Calculated properties

crystal; case; method; remark; result
atomic H adsorbed on Ru(0001) precovered with 7.9 CO per nm²; 1.02 nm² cell; RPBE//rev-vdW-DF2; the same calculation in rev-vdW-DF2 missed its lab check on clean surfaces; "reaction energy of formation from gaseous H2 -0.09 eV; change in E_ads with respect to the pristine surface (positive = less strongly bound) 0.38 eV"
Cl on O's site in amorphous InGaZnO4 (cooled at 3 K/ps); at an O site originally bonded to Zn at 2.02 Å, In at 2.07 Å, Zn at 2.10 Å, In at 2.12 Å, Fermi level at the conduction band minimum, against ½Cl2 and ½O2; HSE06 (relaxed in HSE06); "a learned potential made the glass; not checked against measurements; one site in one model; includes a lasting rearrangement of the glass"; formation energy of the defect in the +1 charge state 1.74 eV
PH2* on Ir(111); -; optB88-vdW//rev-vdW-DF2; the same calculation in rev-vdW-DF2 missed its lab check; formation energy relative to PH3(g) and H2(g) -2.08 eV
B adatom on Rh(111) already carrying 13.9 F atoms/nm²; 1.01 nm² surface supercell; RPBE//rev-vdW-DF2; the same calculation in rev-vdW-DF2 missed its lab check on clean surfaces; "formation energy relative to BH3(g) and H2(g) 0.87 eV; change in E_ads with respect to the pristine surface (positive = less strongly bound) 1.83 eV"
BCl2* on Mo(111); -; optB88-vdW//rev-vdW-DF2; the same calculation in rev-vdW-DF2 missed its lab check; ΔE_f (vs. HCl(g), BH3(g), H2(g)) -3.32 eV